Formula	Case	Method	Remark	Result
amorphous In-Zn-O with In:Zn = 1:3	Zn atom (bonded to 4 O; 3.97 Å from the defect) at interstitial H (charge -1; as H on metal; nearest metals Zn at 1.6 Å, Zn at 1.7 Å, Zn at 2.7 Å, In at 2.9 Å and Zn at 3.2 Å)	r2SCAN	such values missed their lab check; a learned potential made the glass; usually not the lowest form at this charge; includes a lasting rearrangement of the glass	zinc-67 quadrupolar coupling C_Q 15.0 MHz; EFG asymmetry parameter η 0.69
amorphous Ga-Zn-O with Ga:Zn = 1:5	Zn atom (bonded to 4 O; 3.79 Å from the defect) at an O vacancy holding one H (charge -1; as H on metal; the missing O was bonded to 4 Zn; nearest metals Zn at 1.9 Å, Zn at 2.0 Å, Zn at 2.1 Å, Zn at 2.2 Å and Zn at 3.4 Å)	r2SCAN	such values missed their lab check; a learned potential made the glass; it may ionize in a larger cell; metals trap two of the electrons, and in HSE06 such forms are almost never as stable as charge +1	zinc-67 quadrupolar coupling C_Q -10.8 MHz; EFG asymmetry parameter η 0.78
amorphous Ga-Zn-O with Ga:Zn = 1:2	Zn atom (bonded to 4 O at 1.94 to 2.03 Å) (the lower in coupling of 2 such), undefected host, quenched structure no. 5	LAK on r²SCAN geometries	such values missed their lab check; a learned potential made the glass	zinc-67 quadrupolar coupling C_Q 18.3 MHz
amorphous In-Zn-O with In:Zn = 1:2	Zn atom (bonded to 4 O; 2.69 Å from the defect) at interstitial H (charge +1; as a hydroxyl; nearest metals Zn at 2.3 Å, Zn at 2.4 Å, Zn at 2.5 Å, In at 2.6 Å and Zn at 2.7 Å)	LAK on r²SCAN geometries	such values missed their lab check; a learned potential made the glass; includes a lasting rearrangement of the glass	zinc-67 quadrupolar coupling C_Q 9.6 MHz